A Zn atom (bonded to 4 O; 3.26 Å from the defect) at an O vacancy holding one H (charge -1; as H on metal; the missing O was bonded to 1 Ga and 3 Zn; nearest metals Ga at 1.7 Å, Zn at 1.8 Å, Zn at 2.3 Å, Zn at 2.6 Å and Zn at 3.1 Å) in amorphous gallium zinc oxide with an atomic Ga:Zn ratio of 1:5 was studied in DFT (r2SCAN) (remark: such values missed their lab check; a learned potential made the glass; it may ionize in a larger cell; metals trap two of the electrons, and in HSE06 such forms are almost never as stable as charge +1), where its ⁶⁷Zn quadrupolar coupling constant C_Q equals 20.2 MHz and its quadrupolar asymmetry parameter η$_{Q}$ equals 0.58.